## CoNi2 (space group Immm, orthorhombic)
MEAM (force field) results
bulk elastic modulus: 202 GPa

## Ca4FeMnNiC5 (space group Cm)
DFT-PBEsol results
bulk elastic modulus: 85 GPa

## NbV2S6 (space group Cm, monoclinic)
rVV10 results
bulk elastic modulus: 50 GPa

## Sc3AuO6 (space group P-1)
DFT-PBEsol results
bulk elastic modulus: 177 GPa

## TiMnSb (space group Pnma, orthorhombic)
PET-OMat-S (machine-learned potential) results
bulk elastic modulus: 87 GPa

## Sc4C2F (space group R-3m, rhombohedral)
SevenNet-l3i5 (machine-learned potential) results
bulk elastic modulus: 98 GPa

## HfZrMoS6 (space group P312, trigonal)
rev-vdW-DF2 results
bulk elastic modulus: 43 GPa

## FeCoB2 (space group Amm2)
PET-OMat-S (machine-learned potential) results
bulk elastic modulus: 281 GPa